Computed values

We ran PBEsol on HSE06 geometries on Y on Hf's site next to Zr on Hf's site in monoclinic HfO2 in P21/c (charge 0, spin 1/2, about C1 symmetry, nucleus: Zr with 7 O at 1.99 to 2.26 Å, part of the defect, 3.72 Å from the atom with the most spin) (remark: the isotropic part lacks core polarization) and found that its ⁹¹Zr dipolar hyperfine term T (A∥ = a_iso + 2T) is -0.07 MHz.
We ran PBEsol on Y/V-codoped HfO2 in the antipolar Pbca phase, 6.25 cation% Y and 6.25 cation% V (stress-free, one quasi-random Hf28Y2V2O64 cell) (remark: not checked against measurements) and found that its total energy difference with respect to the polar Pca2_1 polymorph is -4.8 meV per formula unit.
When Ge on Y's site next to N on O's site in cubic Y2O3 in Ia-3 (charge +3, spin 1/2, on the Y site with 6 O at a mean 2.28 Å, about C1 symmetry, nucleus: Y with 6 O at 2.18 to 2.42 Å, 3.3 Å from the atom with the most spin) is calculated with PBEsol on HSE06 geometries, the atomic spin population (Voronoi partitioning) is 0.007 electrons.
We ran r2SCAN on S on N's site next to Si on Al's site in wurtzite AlN in P63mc (charge 0, C1 but nearly Cs symmetry) and found that its average distance between the defect Si atom and 3 neighboring N atoms is 1.817 Å and its net integrated spin magnetization is 0 μB.
When Ga on Ta's site in amorphous Ru37Ta37N26 (mean over sites) is calculated with r2SCAN (remark: a learned potential made the glass), the net Bader charge of Ga is 0.52 e, the volume assigned to gallium by Bader partitioning of the charge density is 12.7 Å^3, the μ(Ga) is 0 μB and the shortest interatomic distance from Ga is 2.18 Å.
We ran rev-vdW-DF2 on atomic O on the Al-terminated γ-TiAl(110) surface (indices of the four-atom cell, the most weakly bound atom of an adsorbed layer of 10.2 O atoms/nm² (7 per cell), with the others left on the surface, most stable site) and found that its lowest of the three vibrational frequencies of O (host atoms fixed) is 349 cm⁻¹, its middle of the three vibrational frequencies of O (host atoms fixed) is 350 cm⁻¹ and its largest of the three oxygen vibration frequencies in the rigid-lattice approximation is 497 cm⁻¹.
When the complex formed by an interstitial H atom and a Na substitutional on Ca in α-CaF2 (charge 0) is calculated with r2SCAN (remark: such values missed their lab check, which had only other elements), the initial-state EB(defective) − EB(pristine) for F 1s, averaged over 2 atoms 1.6 Å from the defect center is 1.64 eV, the initial-state EB(defective) − EB(pristine) for F 1s, averaged over 4 atoms 2.5 Å from the defect center is -0.38 eV, the initial-state EB(defective) − EB(pristine) for F 1s, averaged over 2 atoms 3.1 Å from the defect center is -0.38 eV, the initial-state Ca 2p core-level binding energy shift relative to the pristine crystal for an atom 3.4 Å from the defect center is 0.27 eV, the initial-state Ca 2p core-level binding energy shift relative to the pristine crystal for an atom 3.5 Å from the defect center is 0.12 eV and the initial-state EB(defective) − EB(pristine) for F 1s, averaged over 4 atoms 3.9 Å from the defect center is 0.18 eV.
When Al-substituted Zn2SnO4 (P4122) (3.12% Zn-site substitution, [Al] = 7.7×10²⁰ cm⁻³) (periodic array of neutral dopants, site beside 6 O, at the undoped r2SCAN lattice, no spin-orbit coupling) is calculated with r2SCAN (remark: not checked against measurements), the number of free electrons per dopant atom is 1.